Calculated properties

| Crystal | Space group | System | Theory | Strain energy E_s [meV/atom] | Mean in-plane stress (negative in compression) [GPa] |
|---|---|---|---|---|---|
| AlInPSb | Pmm2 | under biaxial strain of -2% in the (001) plane | DFT (r2SCAN) | 6.662 | -1.989 |